orthorhombic Co$_{5}$Ru [No. 38] (+3% biaxial strain in the (100) plane) was studied in DFT (PBEsol), where its density of states within about 0.2 eV of the Fermi level equals 1.152 states/eV per atom, its spin polarisation near the Fermi level equals -14.24 %, its largest spin moment on one atom equals 1.694 μB and its mean in-plane stress, positive in tension equals 13.17 GPa.

orthorhombic HfSi [No. 65] was studied in DFT (PBE), where its density of states within about 0.2 eV of the Fermi level equals 0.469 states/eV per atom.

Within DFT (PBEsol), ZrCuPb2 [P4/nmm] is found to have a density of states within about 0.2 eV of the Fermi level of 0.510 states/eV per atom.

Within DFT (PBEsol), orthorhombic Au$_{3}$Bi$_{2}$Ga$_{3}$ [No. 25] is found to have a density of states within about 0.2 eV of the Fermi level of 0.443 states/eV per atom.

trigonal CrMoN$_{2}$ [No. 164] was studied in rSCAN (remark: doubtful), where its density of states within about 0.2 eV of the Fermi level equals 0.652 states/eV per atom and its mean Fermi velocity equals 4.489 10⁵ m/s.

Within revPBE, trigonal BiCu$_{2}$In$_{2}$ [No. 156] is found to have a density of states within about 0.2 eV of the Fermi level of 0.394 states/eV per atom.

ScTiO3 [R-3c] (on the lattice of ScYO3) was studied in PW91, where its density of states within about 0.2 eV of the Fermi level equals 0.764 states/eV per atom, its spin polarisation near the Fermi level equals 100 % and its largest spin moment on one atom equals 0.946 μB.

Within rev-vdW-DF2, monoclinic Se$_{4}$SnW [No. 10] (at 1 GPa) is found to have a density of states within about 0.2 eV of the Fermi level of 0.390 states/eV per atom.